We ran r²SCANh on monoclinic CuBSeS (space group No. 9) and found that its calculated VBM–CBM gap is 2.27 eV.